DFT results

Formula & Space group & Case & Theory & Result \\
\hline
C4H12F4O2Se2Sn2 & P-1 & - & r2SCAN+D3(BJ) & enthalpy of formation -0.75 eV/atom \\
Ba3Zr2O7 (barium zirconium oxide) & Immm, orthorhombic & at the lattice parameters of Ba3Ti2O7 & PBEsol & conduction-band effective mass 0.47 m0 \\